DFT results

SnSi5 (Cmc2_1); DFT-PBEsol; volume 23.6 Å³/atom
Ta2MoPd (Fm-3m); PET-OMat-S (machine-learned potential); bulk modulus 207 GPa
1T-platinum diselenide, +0.5% uniaxial strain along [11-20]; DFT (LDA) (remark: doubtful: it relaxed to a cell whose proportions differ from the given one's by over 8%); lowest optical phonon at the zone centre (negative if imaginary) 162.5 cm⁻¹
Cs2AgRhCl6 (P-3m1), +2% biaxial strain in the (10-10) plane, other dimensions held; DFT (r2SCAN); calculated band gap 1.74 eV
HgB2C8N8 (P-3m1); HSE06+D3; calculated band gap 6.46 eV
SnGe2C (R3m); optB86b-vdW; density of states within about 0.4 eV of the Fermi level 0.083 states/eV per atom
Al2In2N2PAs (Pmm2); hybrid DFT (HSE06); volume 17.7 Å³/atom
ScAl2N3 (I-4m2); GAM; elastic constant C33 237.6 GPa; elastic constant C44 60.83 GPa; Poisson's ratio (Hill average) 0.318; longitudinal speed of sound in a polycrystal 8.800 km/s; transverse speed of sound in a polycrystal 4.542 km/s; elastic Debye temperature 662.8 K
Pb5S2Se3 (I4/mmm); AM05 (remark: doubtful: the gap is so narrow that the bands may be inverted); hole mass (harmonic mean over directions) 0.105 m_e
ordered Mg0.25Hg0.25Zn0.25Cd0.25Te (Cm), -3% biaxial strain in the (010) plane; hybrid DFT (HSE06); lowest optical phonon at the zone centre (negative if imaginary) 25.87 cm⁻¹
ordered Mg0.5Hg0.25Zn0.25Te (Pmm2), -0.8% biaxial strain in the (100) plane; r2SCAN+D3(BJ); energy relative to the unstrained cell 0.935 meV/atom; mean in-plane stress, positive in tension -0.582 GPa
Ta2Co (I4/mcm), +1% biaxial strain in the (110) plane; DFT (r2SCAN); lowest optical phonon at the zone centre (negative if imaginary) 90.47 cm⁻¹